DFT results

DFT (r2SCAN) predicts that Mg2Pb3GeSn2S8 (space group C2/m) (remark: doubtful: the gap is so narrow that the bands may be inverted) has a direction-averaged hole mass m_h (harmonic mean) of 0.114 m_e. AM05 gives Ga3Al2P4As (space group R3m) (on the lattice of In3Al2P4As) a direction-averaged hole mass m_h (harmonic mean) of 0.163 m_e.